Computed values

Q: What does DFT-r2SCAN give for the CaGe2Sc(100) surface in P21/m, No. 11?
A: The work function is 2.44 eV.